Crystal	Method	Remark	Barrier height Φ_Bn [eV]	Barrier height Φ_Bp [eV]
In(001)/single-layer SnS	r²SCAN+rVV10 with HSE06 band edges	this method failed a lab check: a barrier's change between two contacts, against spectra	0.835	1.30